First-principles data

## LaMgRh2 (Fm-3m)
DFT-r2SCAN results
theoretical band-gap energy: 0.00 eV

## LaCuAl4Si2 (P4/mmm)
DFT-r2SCAN results
volume: 18.2 Å^3/atom

## sodium calcium indium arsenide NaCaInAs2 (Cmc21)
DFT-HSE06 results
ΔH_f: -0.76 eV per atom

## LuHCl (R-3m)
r2SCAN+rVV10, from the optical spectrum results
Drude plasma energy ħω_p: 1.64 eV

## lanthanum nickel silicide LaNiSi (P213)
a learned potential, at 300 K with vibrations, on a structure that the potential relaxed and DFT didn't results
volume at room temperature from a machine-learned potential including vibrational effects: 20.03 Å^3/atom

## cesium thallium oxide CsTlO2 (C2/c)
r2SCAN, of the electrons alone, at long wavelengths results
refractive index n: 1.886
linear birefringence: 0.336

## sodium gallium sulfide NaGaS2 (I4/mcm)
DFT-r2SCAN results
ΔH_f: -1.09 eV per atom

## sodium nickel copper arsenide NaNiCu3As2 (R3m)
DFT-r2SCAN results
root-mean-square Fermi speed ⟨v_F²⟩^(1/2): 4.95 10⁵ m/s
ratio of the second-smallest to the smallest plasma frequency: 3.2

## NaCl-type tin monosulfide
DFT-r2SCAN results
crystal density: 5.10 g cm⁻³
cohesion energy: 3.50 eV per atom
DOS at E_F: 0.013 per eV per atom
measured: SnS (Pnma): density = 5.27 g/cm³, cohesive energy = 682 kJ/mol (heats of formation)

## Na2SiN2 (Ibam)
DFT-r2SCAN results
theoretical lowest direct bandgap: 3.18 eV

## GaLaGeI (R-3m)
r2SCAN+D4 results
volume: 30.1 Å^3/atom

## TaCuBr3Cl3 (R3)
r2SCAN+D4 results
volume: 27.8 Å^3/atom

## CaCs2SiO4 (I-4)
DFT-r2SCAN results
ΔH_f: -2.67 eV per atom

## intermetallic K2Ba2Pt (R-3m)
DFT-r2SCAN results
net magnetization: 0.00 μB per atom

## LiAsTe2 (Cc)
r2SCAN+rVV10 results
net magnetization: 0.00 μB per atom

## ZnBaBO3 (R-3m)
HSE06+D3 results
ΔH_f: -2.37 eV per atom